DFT results

crystal & symmetry & case & functional & VBM depth below vacuum [eV] & measured \\
\hline
RbGeCl3 & Pna21 & (010) surface & r2SCAN+rVV10 & 5.70 & - \\
Al$_2$O$_6$W & Pbcn & (010) surface plane & r²SCAN & 6.46 & - \\
Rh$_2$S$_3$Sn$_3$ & R$\bar{3}$ & (10$\bar{1}$1) surface plane & r2SCAN+rVV10 & 4.73 & - \\
chalcopyrite magnesium silicon arsenide & I$\bar{4}$2d & (110) surface plane & r²SCAN & 5.47 & - \\
Sc2Ga4O9 & C2/m & (100) surface & r²SCAN & 6.92 & - \\
Y6Mg3O2N2Se6F2 & P-1 & (112) surface & r2SCAN+rVV10 & 5.26 & - \\
CsO$_6$Ta$_3$ & R$\bar{3}$ & (0001) surface plane & r2SCAN+rVV10 & 1.87 & - \\
Al$_2$BO$_6$Sc & Pnma & (010) surface plane & r²SCAN & 7.32 & - \\
molybdenum trioxide (MoO$_3$) & P2$_1$2$_1$2$_1$ & (001) surface plane & r2SCAN+U & 7.98 & MoO3 (Pnma): ionisation energy = 9.5 eV \\
PbSiO4 & I41/amd & (100) surface & r²SCAN & 7.98 & - \\
Ba$_2$O$_8$Pt$_3$ & R$\bar{3}$m & (0001) surface plane & r²SCAN & 1.77 & - \\
lanthanum tungsten nitride (LaWN$_3$) & Pna2$_1$ & (010) surface plane & r²SCAN & 5.33 & - \\